Calculated properties

[PET-MAD-S 1.6 (machine-learned potential)] W2MoGe3Si3 [I4mm], +2% biaxial strain in the (001) plane: strain-induced change in total energy = 14.62 meV per atom, avg. in-plane stress (+ = tension) = 8.010 GPa
[SevenNet-l3i5 (machine-learned potential)] SnTiSr2O6 [Fm-3m], -1% biaxial strain in the (001) plane: strain-induced change in total energy = 2.560 meV per atom, avg. in-plane stress (+ = tension) = -3.209 GPa
[EAM (force field)] Co6Fe5Ti [P2/m], +1.5% shear strain between [001] and [010]: strain-induced change in total energy = 0.998 meV per atom, shear stress = 1.819 GPa
[DFT (LDA)] ordered Sn0.25Si0.25Ge0.5 [Cm], -1% uniaxial strain along [100]: strain-induced change in total energy = 0.974 meV per atom, uniaxial stress (tension positive) = -1.246 GPa
[PBE+D3(BJ)] tetradymite-type Sb2SeTe2 [R-3m], +3% uniaxial strain along [11-20]: strain-induced change in total energy = 4.649 meV per atom, uniaxial stress (tension positive) = 1.660 GPa
[PET-MAD-S 1.6+D3(BJ) (machine-learned potential)] 3C-SiC [F-43m], +2% biaxial strain in the (001) plane, other dimensions held: strain-induced change in total energy = 12.15 meV per atom, avg. in-plane stress (+ = tension) = 9.143 GPa
[SevenNet-0 (machine-learned potential)] Sn2ZrBa3O9 [Cmmm], -1.5% biaxial strain in the (001) plane: strain-induced change in total energy = 6.328 meV per atom, avg. in-plane stress (+ = tension) = -4.648 GPa
[DFT (PBE)] ordered GaP0.25As0.25Sb0.5 [Pm], +2.4% uniaxial strain along [100]: strain-induced change in total energy = 2.955 meV per atom, uniaxial stress (tension positive) = 1.607 GPa
[MACE-MPA-0 (machine-learned potential)] InAlO3 [R-3c], +1% biaxial strain in the (0001) plane: strain-induced change in total energy = 2.953 meV per atom, avg. in-plane stress (+ = tension) = 4.546 GPa
[DFT (PBE)] 4H-germanium, +2% biaxial strain in the (0001) plane (remark: doubtful): strain-induced change in total energy = 7.664 meV per atom
[DFT (PBE)] rock-salt zinc oxide, +1.5% biaxial strain in the (001) plane: strain-induced change in total energy = 2.274 meV per atom, avg. in-plane stress (+ = tension) = 2.423 GPa
[MACE-MPA-0 (machine-learned potential)] cubic SrTiO3 [Pm-3m], -4.5% uniaxial strain along [111], other dimensions held: strain-induced change in total energy = 26.25 meV per atom, uniaxial stress (tension positive) = -15.67 GPa
[MACE-MPA-0 (machine-learned potential)] ordered PbSe0.875Te0.125 [C2/m], -1% biaxial strain in the (100) plane: strain-induced change in total energy = 1.140 meV per atom, avg. in-plane stress (+ = tension) = -0.593 GPa
[MACE-MPA-0+D3(BJ) (machine-learned potential)] ferroelectric sodium nitrite, -1.6% uniaxial strain along [001]: strain-induced change in total energy = 0.783 meV per atom, uniaxial stress (tension positive) = -1.211 GPa
[SevenNet-l3i5 (machine-learned potential)] Ni6GaSn [P-6m2], +2.4% biaxial strain in the (0001) plane: strain-induced change in total energy = 10.83 meV per atom, avg. in-plane stress (+ = tension) = 5.547 GPa
[DFT (PBE)] ordered Sn0.5Ge0.25Si0.25O2 [P2/m], +2.25% biaxial strain in the (001) plane, other dimensions held (remark: doubtful): strain-induced change in total energy = 15.78 meV per atom